Calculated properties

When a C$_\text{N}$-B$_\text{Si}$ pair in β-Si$_3$N$_4$ (space group No. 176) (charge +1, spin 1/2, on the N site with 3 Si at a mean 1.73 Å, about C1 symmetry, nucleus: N with 3 Si at 1.73 to 1.74 Å, 2.77 Å from the atom with the most spin) is calculated with PBEsol on HSE06 geometries, the isotropic ¹⁴N hyperfine coupling a is 8.44 MHz, the axial ¹⁴N hyperfine coupling b (A∥ = a + 2b) is 2.70 MHz, the quadrupole coupling eQVzz/h of ¹⁴N is -1.98 MHz and the net spin on the atom (in its Voronoi cell) is 0.052 electrons.